DFT-PBEsol run on Ag₃BrI₂ in No. 44 (remark: without LO-TO splitting) finished: highest phonon wavenumber at q = 0 (without LO–TO splitting) = 136 cm^-1
EAM (force field) run on Ni₃Mo in No. 194 (remark: without LO-TO splitting) finished: highest phonon wavenumber at q = 0 (without LO–TO splitting) = 288 cm^-1
DFT-r2SCAN run on MgAg6Al in P4/mmm (remark: without LO-TO splitting) finished: highest phonon wavenumber at q = 0 (without LO–TO splitting) = 223 cm^-1
DFT-PBEsol run on Al₂Ru₂TaGe in No. 139 (remark: without LO-TO splitting) finished: highest phonon wavenumber at q = 0 (without LO–TO splitting) = 378 cm^-1
DFT-PBEsol run on TiTaFeCo in F-43m (remark: without LO-TO splitting) finished: highest phonon wavenumber at q = 0 (without LO–TO splitting) = 256 cm^-1
DFT-PBEsol run on Nb₂CdCa₃O₉ in No. 164 (remark: without LO-TO splitting) finished: highest phonon wavenumber at q = 0 (without LO–TO splitting) = 880 cm^-1
SevenNet-l3i5 (machine-learned potential) run on Sr2Ag2CoO2Se2 in I4/mmm (remark: without LO-TO splitting) finished: highest phonon wavenumber at q = 0 (without LO–TO splitting) = 311 cm^-1
DFT-PBEsol run on Al₂HgO₄ in No. 111 (remark: without LO-TO splitting) finished: highest phonon wavenumber at q = 0 (without LO–TO splitting) = 739 cm^-1
DFT-PBEsol run on W₄Ti in No. 87 (remark: without LO-TO splitting) finished: highest phonon wavenumber at q = 0 (without LO–TO splitting) = 296 cm^-1
MACE-MPA-0 (machine-learned potential) run on Al₄NiCoO₈ in No. 216 (remark: not the ground state; without LO-TO splitting) finished: highest phonon wavenumber at q = 0 (without LO–TO splitting) = 697 cm^-1
DFT-r2SCAN run on ZnCu₂W in No. 123 (remark: without LO-TO splitting) finished: highest phonon wavenumber at q = 0 (without LO–TO splitting) = 236 cm^-1
PET-OMAD-S+D3(BJ) (machine-learned potential) run on Al₃B₄P₅As₂ in No. 44 (remark: without LO-TO splitting) finished: highest phonon wavenumber at q = 0 (without LO–TO splitting) = 732 cm^-1
DFT-PBEsol run on Ni₅Fe₄ in No. 87 (remark: without LO-TO splitting) finished: highest phonon wavenumber at q = 0 (without LO–TO splitting) = 295 cm^-1
DFT-PBEsol run on Al₃Mo₄ in No. 69 (remark: without LO-TO splitting) finished: highest phonon wavenumber at q = 0 (without LO–TO splitting) = 364 cm^-1
MACE-MPA-0 (machine-learned potential) run on Sn₃Se₄ in No. 12 (remark: without LO-TO splitting) finished: highest phonon wavenumber at q = 0 (without LO–TO splitting) = 159 cm^-1
MEAM (force field) run on Ni₃Cr in No. 194 (remark: not the ground state; without LO-TO splitting) finished: highest phonon wavenumber at q = 0 (without LO–TO splitting) = 278 cm^-1